Calculated properties

We ran PW91 on cubic iron (Fe) (Fm-3m) (remark: doubtful) and found that its density of states within about 0.2 eV of the Fermi level is 1.698 states/eV per atom and its mean Fermi velocity is 3.609 10⁵ m/s.

When Ge2SnSiO8 (P-1) is calculated with AM05, the hole mass (harmonic mean over directions) is 1.373 m_e.

We ran PBE on KNa3Ta2Nb2O12 (P-4m2) (remark: doubtful) and found that its hole mass (harmonic mean over directions) is 1.628 m_e.

When the (101) surface plane of tetragonal NiRuSi4 (P4/mmm) (9.5 Å film) is calculated with r2SCAN+rVV10, the work function is 5.18 eV.

We ran r²SCAN on cubic calcium hydride fluoride (CaHF) (F-43m) and found that its theoretical band gap is 5.14 eV.

When the (001) surface of W2Mo (I4/mmm) (14.2 Å film) is calculated with PBE, the theoretical band gap is 0.00 eV.

We ran RPBE on the (010) surface plane of orthorhombic FeCo (Cmmm) (16.1 Å film) and found that its work function is 4.49 eV.

We ran LDA on a (010)-oriented film of WTa (about 12 Å thick ({110} on the underlying cubic axes)) and found that its work function is 5.01 eV.

When ruthenium-site palladium in trigonal Al6Cu2Ru (P-3m1) (1 in 4) is calculated with WC, the density of states within about 0.4 eV of the Fermi level is 0.359 states/eV per atom.

We ran PBE on tetragonal GaAl2Nb (I-4m2) (remark: doubtful) and found that its energy of mixing from NbGa3 and NbAl3 in the I4/mmm structure is -1.119 meV/atom.

When a freestanding sheet of Sc4S3Se3 is calculated with PBE, the lattice constant a is 3.807 Å, the lattice constant b is 6.595 Å and the height between the outermost atoms is 6.325 Å.

We ran PBEsol on the (111) surface plane of L12 Ni3Pt (4.2 Å film) and found that its work function is 5.29 eV.

When a freestanding sheet of 4Hb-tantalum diselenide (1 layer) is calculated with LDA (remark: doubtful: it includes the strain energy of another functional's geometry), the formation energy is -0.69 eV per atom.

We ran PBEsol on the (010) surface plane of orthorhombic LiB2C4 (Amm2) (3.9 Å film) and found that its density of states within about 0.2 eV of the Fermi level is 0.487 states/eV per atom.

When yttrium-site barium in rhombohedral lanthanum yttrium oxide (LaYO3) (R32) (1 in 6) is calculated with LDA (remark: doubtful: it includes the strain energy of another functional's geometry), the substitution energy is 4.35 eV.

When a freestanding sheet of trigonal beryllium chloride (BeCl2) (P-3m1) (1 layer) is calculated with PBE+D3(BJ), the electron affinity is 1.69 eV.

We ran LDA on monoclinic Pb2SSe (C2/m) and found that its bulk modulus is 62 GPa.

When the (0001) surface plane of covellite copper(II) sulfide (13.5 Å film) is calculated with PBE+D4, the work function is 3.66 eV.

We ran SCAN on a neutral Te vacancy (next to 2 Bi and 1 In) in a sheet of Bi2InSbTe6 (20-atom cell) (remark: doubtful) and found that its electron affinity is 4.68 eV.

We ran rev-vdW-DF2 on a sheet of O1-NiO2 (P-3m1) (1 layer) and found that its ionization potential is 8.45 eV.

We ran MACE-MPA-0 (machine-learned potential) on a neutral S interstitial in Mn2SSe (R-3m) (28-atom cell, from the pure elements) and found that its formation energy is 1.33 eV.

We ran PET-OMat-S (machine-learned potential) on ZrGe2Si3N8 (R-3m) and found that its volume is 10.0 Å³ per atom.

When the (001) surface plane of orthorhombic CuCo4 (Immm) (6.1 Å film) is calculated with LDA, the work function is 4.86 eV.

When a neutral interstitial hydrogen atom in hexagonal rhenium diboride (P6_3/mmc) (24-atom cell) is calculated with PBEsol, the density of states within about 0.4 eV of the Fermi level is 0.190 states/eV per atom.

When rhombohedral Ti4CN3 (R-3m) is calculated with LDA, the density of states within about 0.2 eV of the Fermi level is 0.367 states/eV per atom.

When the (001) surface of rock-salt CaO (Fm-3m) (9.6 Å film) is calculated with HSE06@PBE, the electron affinity is 1.01 eV. As measured, CaO (Fm-3m) has an electron affinity of 1 eV.

We ran r2SCAN+D4 on the (11-20) surface plane of rhombohedral dicalcium nitride (Ca2N) (R-3m) (9.0 Å film) and found that its work function is 2.26 eV. In experiments on Ca2N (R-3m), the work function is 2.6 eV (plane perpendicular to the anionic electron layer).

When cubic Co4PdNiS8 (F-43m) is calculated with LDA, the density of states within about 0.4 eV of the Fermi level is 0.508 states/eV per atom and the energy of mixing from NiCo2S4 and PdCo2S4 in the I41/amd structure is 8.435 meV/atom.

We ran r2SCAN+rVV10 on selenium-site chlorine in trigonal ZrHfS2Se2 (P-3m1) (1 in 8) (remark: doubtful: it includes the strain energy of another functional's geometry) and found that its substitution energy is -0.43 eV.

When a neutral phosphorus-site vacancy in a sheet of WCu2P2Cl2 (28-atom cell) is calculated with PBE (remark: doubtful), the ionization potential is 4.13 eV.

We ran HSE06@PBE on the (11-20) surface plane of trigonal AlGaInP3 (P3m1) (6.0 Å film) and found that its electron affinity is 4.62 eV.

We ran MS2 on Al5InAs5P (Cm) (remark: doubtful: it includes the strain energy of another functional's geometry) and found that its formation energy is -0.55 eV per atom.